{"formula": "MoBr3–Br bond-breaking step MoBr4* → MoBr3* + Br* on Si-terminated t-MoSi2(112) with 6.5 CH3 nm⁻² preadsorbed", "case": "periodic surface cell of 1.24 square nanometres", "xc": "harmonic transition-state theory on r2SCAN+rVV10//rev-vdW-DF2", "remark": "the same calculation in rev-vdW-DF2 missed its lab check on clean surfaces' barriers; the surface itself rearranges; the layer rearranges into a higher form than its reference, and a lower one may exist; an adsorbed state may be short-lived; the layer has a lower arrangement that the search missed; may include a further rebuilding of the surface; may be too fast, as any rise to the separated fragments isn't counted", "log10(k_f/s⁻¹) at 200 °C": -0.1, "log10(k_f/s⁻¹) at 300 °C": 1.6, "log10(k_f/s⁻¹) at 400 °C": 2.9}
{"formula": "the reaction Al(N(CH3)2)3* + NiCl2* → Al(N(CH3)2)3Cl* + NiCl* on Al-terminated NiAl(100)", "xc": "r2SCAN+rVV10//rev-vdW-DF2", "remark": "this method puts whole depositions too far uphill", "ΔE of reaction with adsorbates at infinite separation [eV]": 0.09}
{"formula": "Q³ α-cristobalite SiO2(101) surface (4.9 SiOH nm⁻²)", "case": "band of the symmetric Ru-C stretch of CH bonded to two C and Ru (one mode per cell) at the reacting site before the step O-Ru(C5H5)* + HCOOH → O-Ru(O2CH)* + CpH (earlier: RuCp2 binds at O-H and loses Cp as CpH), slab model with a cell area of 1.6 nm²", "xc": "PBEsol", "average length of the stretching bonds [Å]": 2.103}
{"formula": "lone antimony adatom on the graphene surface", "xc": "PBEsol", "remark": "not checked against measurements", "energy change on adsorbing an isolated atom on the surface (negative if bound) [eV]": -0.041}
{"formula": "Sb-doped zinc-blende GaN (16.7% of cations replaced)", "case": "cell and ions relaxed to zero stress, single Ga40Sb8N48 SQS cell", "xc": "PBEsol", "remark": "not checked against measurements; sensitive to the k-mesh or electronic state", "energy difference from the wurtzite phase, E − E_wurtzite [meV per formula unit]": 1.6}
{"formula": "AbbA BccB stacking of GaSe-type In2SeTe (Se-In-In-Te from the bottom) on GaSe-type In2SeTe (Te-In-In-Se from the bottom)", "case": "stacking sequence read from the bottom up, capital letters denote anions", "xc": "optB86b-vdW", "remark": "not checked against measurements", "ΔV (top vacuum − bottom vacuum) [mV]": 18.3, "interlayer shear mode of rigid layers [cm⁻¹]": 14.0, "layer-breathing phonon frequency with the layers treated as rigid [cm⁻¹]": 22.5, "V_top − V_bottom (mean electrostatic potential at each layer's atoms) [mV]": 16.2}
{"formula": "gas-phase dissociation Y(NH2)(OEt)2⁻ → Y(NH2)(OEt) + OEt⁻", "xc": "ωB97M-V//ωB97X-D3(BJ)", "remark": "not checked against measurements", "dissociation energy (T = 0 K) [eV]": 3.56}
{"formula": "clean (110) surface of molybdenum", "case": "C atom (bonded to 3 H and C) of intact adsorbed Pt(MeCp)Me3, adsorbate coverage of 0.89 per nm²", "xc": "RPBE ΔSCF on r2SCAN+rVV10 geometries", "remark": "not checked against measurements; partly dissociated, with a bond stretched by over 18%", "core-level C 1s binding-energy shift (relative to C bonded to 3 H and C in gaseous Pt(MeCp)Me3, after adding the adsorbate-free surface's work function) [eV]": -1.29}